Within LDA, MgZnO2 in P4/mmm (remark: doubtful: it includes the strain energy of another functional's geometry) is found to have a mixing enthalpy with respect to Fm3̄m MgO and Fm3̄m ZnO of -8.842 meV atom⁻¹.